Formula  Space group  Case  Theory  Remark  Result  experiment
A15 Nb3Sn  Pm-3n  Sr substituting for Nb, 1 in 24  BLYP  -  density of electronic states g(E) within roughly 0.4 eV on either side of the Fermi level 1.090 states/eV per atom  -
RhRuZrHf  F-43m, no. 216  neutral Hf-on-Zr antisite (Hf_{Zr}), 32-atom cell, μ_i = μ_i(pure element)  r2SCAN+SOC  doubtful: it includes the strain energy of another functional's geometry  E_form -0.23 eV  -
Cu4Ca2Si3P  P4mm, no. 99  neutral Si vacancy (V_{Si}) (site 1 of 3), periodic cell with 30 atoms  r2SCAN+D3(BJ)  -  density of electronic states g(E) within roughly 0.4 eV on either side of the Fermi level 0.267 states/eV per atom  -
AlFeLi2O4  Pmn2_1, no. 31  neutral Fe-on-Al antisite (Fe_{Al}), 32-atom cell, μ_i = μ_i(pure element)  WC  doubtful: it includes the strain energy of another functional's geometry  E_form 5.00 eV  -
Rh3Ru  I4/mmm, no. 139  -  PET-OMat-S (machine-learned potential)  -  c44 189.3 GPa; Hill-averaged Poisson ratio 0.252; speed of sound (longitudinal, polycrystalline) 6.160 km/s; polycrystalline transverse sound velocity 3.548 km/s; Debye temperature (elastic) 487.2 K  Rh0.75Ru0.25 (alloy, Fm-3m): Debye temperature = 396.9 K (calorimetric, from 1.4 to 4.2 K data, low-temperature specific heat)
PtZrSe4  C2/m, no. 12  -  r2SCAN+rVV10+SOC  doubtful  electron effective mass 0.56 m0  -
La5Pb3Se  P63/mcm  neutral Pb vacancy, 36-atom cell, from the pure elements  DFT-r2SCAN  -  E_form 3.30 eV  -
CoLaN3  P-1, no. 2  neutral Co vacancy (V_{Co}), periodic cell with 30 atoms  DD-r2SCANH  -  net spin magnetisation per cell 1 μ_B; maximum site-projected spin moment 1.657 μ_B  -
Ag5Pt3  R-3m, no. 166  -  DFT (LDA)  -  density of electronic states g(E) within roughly 0.4 eV on either side of the Fermi level 0.442 states/eV per atom  -
BaCaAuO2Cl  P2/m  -  DFT-HSE06  -  arithmetic mean of the Voigt and Reuss shear moduli 19.06 GPa; polycrystalline Young's modulus (Hill) 50.41 GPa; Ba2AuO2Cl–Ca2AuO2Cl mixing energy (R-3m endmembers as reference) 34.45 meV per atom; Hill-averaged Poisson ratio 0.322; speed of sound (longitudinal, polycrystalline) 3.662 km/s; polycrystalline transverse sound velocity 1.876 km/s  -
Hf3MgN  R-3m, no. 166  -  DFT-r2SCAN  -  density of electronic states g(E) within roughly 0.4 eV on either side of the Fermi level 0.505 states/eV per atom  -
Bi3Sr4Li4Sb  I4mm, no. 107  -  HSE12  -  harmonic average of the effective mass of holes over crystal directions 0.218 m0; arithmetic mean of the Voigt and Reuss shear moduli 24.03 GPa; polycrystalline Young's modulus (Hill) 58.02 GPa; highest zone-center phonon frequency of the computed cell 349.1 cm^-1; LiSrBi–LiSrSb mixing energy (P4/nmm endmembers as reference) 1.280 meV per atom; Hill-averaged Poisson ratio 0.207  -
BaSrMn2O5  P4/mmm  Ni substituting for Mn, 1 in 8  N12  not the ground state; doubtful: it includes the strain energy of another functional's geometry  ΔE_sub 1.41 eV  -
CdPb2S3(100)  Imm2, no. 44  thickness t = 10.6 Å  DFT-HSE06  -  calculated E_gap 0.76 eV  -
CoPt2Cu2  R3m  (11-20) surface, 4.0 Å film  DFT-HSE06  doubtful: it includes the strain energy of another functional's geometry  surface energy σ 1.79 J/m^2  -
HfGeO4  I41/amd  neutral H interstitial, 36-atom cell, from the pure elements  SevenNet-l3i5 (machine-learned potential)  -  E_form 0.61 eV  -
PdRh2MgB  P4/mmm, no. 123  neutral Rh-on-Mg antisite (Rh_{Mg}), periodic cell with 30 atoms  DFT-r2SCAN  -  density of electronic states g(E) within roughly 0.4 eV on either side of the Fermi level 0.724 states/eV per atom  -
quadruple perovskite Mn4Cu3CaO12  Im-3, no. 204  -  DFT-r2SCAN  -  calculated HOMO-LUMO energy gap ΔE_HL 0.102 eV; calculated width of the largest electronic gap close to E_F 0.498 eV  -
Bi2SnAu2(010)  P2_1/m, no. 11  thickness t = 6.5 Å  DFT-r2SCAN  -  surface energy σ 0.39 J/m^2  -
B2 CoAl  Pm-3m  Fe substituting for Al, 1 in 16  DFT-r2SCAN  -  density of electronic states g(E) within roughly 0.4 eV on either side of the Fermi level 0.375 states/eV per atom; degree of spin polarisation around E_F 44.13 %; net spin magnetisation per cell 7.409 μ_B; maximum site-projected spin moment 3.041 μ_B  -
TeSe2  C2, no. 5  two-dimensional structure, N = 2 layers  rVV10  -  electron affinity (EA) 4.25 eV  -
Ni2Pd4Ge2Si(010)  Amm2, no. 38  thickness t = 16.3 Å  DFT-r2SCAN  -  calculated E_gap 0.00 eV  -
Zn4YCa(100)  Immm, no. 71  thickness t = 6.6 Å  DFT-r2SCAN  -  surface energy σ 1.24 J/m^2  -
sillimanite (Al2SiO5)  Pnma  Bi substituting for Si, 1 in 4  DFT-r2SCAN  -  net spin magnetisation per cell 1 μ_B; maximum site-projected spin moment 0.373 μ_B  -
SnAg2Te3(100)  Cmc2_1, no. 36  thickness t = 20.2 Å  DFT-PBEsol  -  valence band maximum below the vacuum level 4.68 eV  -
InGaNAs  P3m1  Cd substituting for In, 1 in 9  DFT-PBEsol  -  ΔE_sub 0.45 eV  -
NiFe2B2  P4/mbm, no. 127  Pt substitutional on Ni (Pt_{Ni}), site fraction 1/8  DFT-r2SCAN  -  density of electronic states g(E) within roughly 0.4 eV on either side of the Fermi level 0.527 states/eV per atom; degree of spin polarisation around E_F -31.28 %; net spin magnetisation per cell 37.52 μ_B; maximum site-projected spin moment 2.253 μ_B  -
ordered W0.5Mo0.5S2  Cmm2, no. 35  -  r2SCAN+rVV10  -  volume 18.4 A^3/atom  -
SrLi2AsH  Cmcm, no. 63  neutral native Li interstitial (Li_{i}), 40-atom cell, μ_i = μ_i(pure element)  SevenNet-l3i5 (machine-learned potential)  -  E_form 0.55 eV  -
InSb2Te2Se2  P2/m, no. 10  -  PET-MAD-S 1.6 (machine-learned potential)  doubtful: it includes the strain energy of another functional's geometry  InSb2Te4–InSb2Se4 mixing energy (R-3m endmembers as reference) 13.58 meV per atom  -
Al2Ca2O5  Ima2, no. 46  Hg substitutional on Al (Hg_{Al}) (4-fold site), site fraction 1/8  DFT-r2SCAN  doubtful: the moment doesn't fit the electron count, so bands are partly filled on this k-mesh  net spin magnetisation per cell 0.778 μ_B; maximum site-projected spin moment 0.128 μ_B  -
TaZr3Y3N8  R-3m, no. 166  Pb substitutional on Zr (Pb_{Zr}), site fraction 1/12  optB88-vdW  doubtful: it includes the strain energy of another functional's geometry  ΔE_sub 6.64 eV  -